Computed values

- amorphous InGaZnO4 of low density (5.53 g/cm³), Zn atom (bonded to 4 O at 1.89 to 2.06 Å), defect-free, quenched sample 3: LAK on r2SCAN geometries (remark: such values missed their lab check; a learned potential made the glass) electric quadrupole interaction constant C_Q(⁶⁷Zn) -26.2 MHz